Q: What does transition-state theory on optB88-vdW//r2SCAN+rVV10 (no better than guessing on published processes) give for the initial uptake of tricarbonyl(2,3-dimethylbutadiene)ruthenium after the inhibitor trimethoxy(propyl)silane (100 Pa; a full layer wherever it stays) on clean TiN(100) slab versus an a-Si3N4 slab with mixed termination (4.3 NH2 + 4.3 NH per nm²) (precursor pressure at the surface 10 Pa) (remark: r2SCAN+rVV10 missed its lab check on sticking probabilities; first steps on ideal surfaces, not a film's selectivity; one patch of a glass that a learned potential made; the limits are for a further step that takes 1 s or no time; the slab has a lower form; this approach missed its lab check on selectivity)?
A: The lower limit of log10(uptake rate on TiN(100) / uptake rate on Si3N4) at 150 °C is -7.1 and the upper end of the estimated range of log10 of the TiN(100)-to-Si3N4 uptake rate ratio at 150 °C is -2.1.